First-principles data

AlAs(110) surface without adsorbates, neutral Be atom on Al's site, 1.36 nm² cell
functional: r2SCAN+rVV10
mean Be–host bond length ⟨d⟩ at a site in the outermost atomic layer: 2.23 Å
mean Be–host bond distance with Be in the 2nd atomic layer: 2.28 Å
mean Be–host bond distance with Be in the 3rd atomic layer: 2.30 Å
average Be–host bond length in the fourth layer: 2.30 Å
mean bond length ⟨d(Be–host)⟩ for Be at a site in the 6th atomic layer: 2.30 Å

amorphous Ga2O3, O atom (bonded to 3 Ga; 3.75 Å from the defect) at an O vacancy with one H 3.0 Å away (charge -1; as H on metal; the missing O was bonded to 3 Ga; the metals nearest to the vacant site are Ga at 1.5 Å, Ga at 1.8 Å, Ga at 2.3 Å, Ga at 3.2 Å and Ga at 3.5 Å)
functional: r²SCAN
remark: such values missed their lab check; a learned potential made the glass; metals trap two of the electrons
C_Q(¹⁷O): 5.22 MHz
quadrupole asymmetry parameter η: 0.52

wurtzite AlN [P63mc], Ge on Al's site next to Zr on Al's site, charge +1, spin 1/2, about Cs symmetry, nucleus: N with 3 Al at 1.84 to 1.88 Å and 1 Zr at 2.14 Å, 2.14 Å from the atom with the most spin
functional: r2SCAN on HSE06 geometries
remark: this charge is never the stable one; in a test radical the isotropic part was over 25% off the all-electron value
isotropic hyperfine parameter A_iso of ¹⁴N: 3.60 MHz
nitrogen-14 anisotropic hyperfine parameter (A∥ − a)/2: 1.98 MHz

amorphous multicomponent oxide with In, Ga and Zn cations in a mole ratio of 3:2:1, O atom (bonded to 1 In and 2 Ga; 2.62 Å from the defect) at an O vacancy holding one H (charge -1; as H on metal; the missing O was bonded to 2 In and 2 Ga; nearest metals Ga at 1.7 Å, Ga at 1.9 Å, In at 2.9 Å, In at 3.4 Å and In at 3.4 Å)
functional: r²SCAN
remark: such values missed their lab check; a learned potential made the glass; it may ionize in a larger cell; metals trap two of the electrons, and in HSE06 such forms are almost never as stable as charge +1; includes a lasting rearrangement of the glass
C_Q(¹⁷O): 5.88 MHz
quadrupole asymmetry parameter η: 0.19